Computed values

Formula  Space group  Functional  Remark  Result
KAgCrCl6  C2, no. 5  HSE06  -  calculated energy gap 1.5 eV
La6Ag5In  Cmmm, no. 65  r2SCAN  -  DOS(EF) 0.79 per eV per atom
CaSiB  P-6m2, no. 187  r2SCAN  -  Ca 3d contribution to N(EF) in states per eV per Ca atom 0.48; Si 3p contribution to N(EF) in states per eV per Si atom 0.14; B 2p contribution to N(EF) in states per eV per B atom 0.19
C4H6N6O6  P-1, no. 2  r2SCAN+rVV10  -  2p orbital population per C atom (occupied states) 2.4; centroid of the occupied C 2p PDOS (E_VBM = 0) -5.04 eV; 1s orbital population per H atom (occupied states) 0.4; centroid of the occupied H 1s PDOS (E_VBM = 0) -7.02 eV; 2p orbital population per O atom (occupied states) 4.6; centroid of the occupied O 2p PDOS (E_VBM = 0) -3.29 eV
Nb2FeB2  Cmmm, no. 65  r2SCAN  -  DOS(EF) 0.32 per eV per atom
LiLaO2  P21/c, no. 14  r2SCAN  -  44 component of the elastic stiffness tensor in Voigt notation 41.0 GPa; 55 component of the elastic stiffness tensor in Voigt notation 53.0 GPa; 66 component of the elastic stiffness tensor in Voigt notation 60.6 GPa; 15 component of the elastic stiffness tensor in Voigt notation 28.0 GPa; 25 component of the elastic stiffness tensor in Voigt notation -7.7 GPa; 35 component of the elastic stiffness tensor in Voigt notation -6.6 GPa
Cs2Dy2NpS6  C2/m, no. 12  r2SCAN+rVV10  -  average Cs Bader charge 0.82 e; average Dy Bader charge 1.96 e; average Np Bader charge 2.05 e; average S Bader charge -1.27 e
La3Co2Ga2N3  I4/mmm, no. 139  r2SCAN  -  zz component of the Co electric-field-gradient tensor in its principal axis system 2.02 ×10²¹ V/m²; asymmetry parameter of the electric field gradient at Co 0.34; Co NQCC (absolute value) 20.5 MHz; max. NQR freq. (Co) 4.35 MHz; zz component of the Ga electric-field-gradient tensor in its principal axis system 0.77 ×10²¹ V/m²; asymmetry parameter of the electric field gradient at Ga 0.08
Sc7GeS5  Cmcm  r2SCAN  metallic, and in good metals electrons carry most of the heat  B/G 1.83; longitudinal sound velocity 6.77 km s⁻¹; vt 3.81 km s⁻¹; average sound speed v_avg 4.24 km s⁻¹; Debye temperature 476 K; κ_min 1.1 W/(m K)
Ba2BiAlO6  R-3m, no. 166  HSE06  -  calculated Eg^dir 2.35 eV; calculated Eg (with SOC) 2.39 eV; calculated direct gap Eg,dir with spin-orbit coupling included 2.39 eV
Cs2KMn2Br7  I4/mmm  r2SCAN+U+rVV10 shifted to the HSE06 gap  -  E_onset (direct absorption, α = 1/μm) 4.81 eV; calculated excess of the optical onset over the energy gap 0.35 eV; E_onset (direct absorption, α = 10/μm) 5.06 eV; α_direct at λ = 589 nm 0.00 per μm; ideal solar cell efficiency for a 0.5 μm thick absorber with direct absorption only 0.0 %
CaNiAs2  Cmcm  r2SCAN  -  plasma frequency 4.48 eV; vF,rms 6.49 ×10⁵ m/s; ρ0 × λ 17.2 ×10⁻¹⁶ Ω m²; minimum plasma frequency 2.62 eV; highest plasma frequency ωp in any direction 5.77 eV; product of resistivity and electron mean free path along the most favourable axis 11.8 ×10⁻¹⁶ Ω m²
Y2ScMgN  P4/mmm, no. 123  r2SCAN  -  ΔHf -0.9 eV atom⁻¹
YNi2Ge3  I4/mmm, no. 139  r2SCAN  -  11 component of the elastic stiffness tensor in Voigt notation 212 GPa; 12 component of the elastic stiffness tensor in Voigt notation 37.4 GPa; 13 component of the elastic stiffness tensor in Voigt notation 101 GPa; 33 component of the elastic stiffness tensor in Voigt notation 207 GPa; 44 component of the elastic stiffness tensor in Voigt notation 68.9 GPa; 66 component of the elastic stiffness tensor in Voigt notation 48.8 GPa
Co6NiPt  C2/m, no. 12  r2SCAN  -  46 component of the elastic stiffness tensor in Voigt notation -4.0 GPa
Ni6PdPt3  P21/m, no. 11  r2SCAN  -  Pd-site μ_spin magnitude (incl. SOC) 0.29 Bohr magnetons; Pt-site μ_spin magnitude (incl. SOC) 0.37 Bohr magnetons; net μ_spin (SOC) 6.55 μB per formula unit